Crystal; Space group; Case; Method; Remark; Result
cobalt bromide CoBr2; -; free-standing 2D crystal; PBEsol; -; net moment 1.0 μB/atom
monoclinic hafnium tungsten vanadium silicide HfW2VSi4; Pm, monoclinic; -; LDA; -; net moment 0.1 μB/atom
tetragonal intermetallic RhHgPb4; I422, tetragonal; -; PET-OMAD-S (machine-learned potential); -; energy of formation 0.0 eV/atom
tetragonal barium calcium zirconium oxide BaCaZr2O6; P4/mmm, tetragonal; -; PBEsol; -; "elastic constant C33 337.9 GPa; elastic constant C44 44.81 GPa; Poisson's ratio (Hill average) 0.299; longitudinal speed of sound in a polycrystal 7.059 km/s; transverse speed of sound in a polycrystal 3.781 km/s; elastic Debye temperature 519.2 K"
PbSn4Se5; I4/mmm; -; PET-OMat-S (machine-learned potential); -; volume 28 Å³/atom
NiO; P42/mnm; on the lattice of ZnO; PBEsol; -; net moment 1.0 μB/atom
monoclinic Sn4GeSi7; Pm, monoclinic; -; PBE; doubtful: the gap is so narrow that the bands may be inverted; mean electron mass 0.32 m_e
cubic TaZnYSrO6; F-43m, cubic; -; MACE-MPA-0 (machine-learned potential); without LO-TO splitting; top optical phonon 855 cm-1